Simulation summary

hydrogen interstitial near the interface between orthorhombic Hf0.5Zr0.5O2(100) and amorphous SiO2, 1.8 Å into the amorphous SiO2 from interface 1, bonded to 1 O at charge +1, bonded to 1 Si at charge -1, Fermi level at the VBM of orthorhombic Hf0.5Zr0.5O2, against H2 molecules by HSE06 (remark: one site in one model; not checked against measurements) → formation energy (charge +1) -3.39 eV, formation energy (charge -1) 4.00 eV
Cp adsorbed on Si-terminated PtSi(011) (axes b < a < c) precovered with 15.8 Si per nm², 1.58 nm² surface supercell by rev-vdW-DF2 (remark: this method missed its lab check on clean surfaces; the search may have missed a lower arrangement of the layer) → formation energy (against CH4(g) and H2(g)) 4.82 eV, change in adsorption energy from the clean surface (positive if weaker) 0.04 eV